Calculated properties

ordered NbMo1.5W0.5CrN2 (I4mm) / r²SCAN (remark: doubtful) / formation energy from the elements: -0.63 eV atom⁻¹
Ni3Sn-type La3Al / DFT-LDA (remark: doubtful: it includes the strain energy of another functional's geometry) / formation energy from the elements: -0.19 eV atom⁻¹
Rh4Pt5Zn (P4/mmm) / r²SCAN (remark: doubtful: it includes the strain energy of another functional's geometry) / formation energy from the elements: -0.12 eV atom⁻¹
ordered Cd0.25Hg0.5Zn0.25S (P3m1) / GAM (remark: doubtful: it includes the strain energy of another functional's geometry) / formation energy from the elements: -0.24 eV atom⁻¹
HfNbS2Te2 (P2/m) / PET-MAD-S 1.6 (machine-learned potential) (remark: doubtful: it includes the strain energy of another functional's geometry) / formation energy from the elements: -1.12 eV atom⁻¹
Cs2NaMnH6 (P-3m1) / GGA-PBEsol / formation energy from the elements: -0.17 eV atom⁻¹
BeZnMg6S8 (Amm2) / GGA-PBEsol / formation energy from the elements: -1.27 eV atom⁻¹
Ga7N3Sb2As2 (P1) / PET-OMAD-S (machine-learned potential) / formation energy from the elements: -0.13 eV atom⁻¹